We ran transition-state theory on PBEsol with r2SCAN+rVV10's prefactor on a single Ni adatom on monolayer WS2 under 1.5% of biaxial tension (remark: the same calculation in r2SCAN+rVV10 missed its lab check on barriers) and found that its rate constant k_hop(25 °C) per path, easiest direction is 0.0011 s⁻¹, its rate constant k_hop(100 °C) per path, easiest direction is 1.5 s⁻¹, its rate constant k_hop(250 °C) per path, easiest direction is 5900 s⁻¹ and its rate constant k_hop(400 °C) per path, easiest direction is 580000 s⁻¹.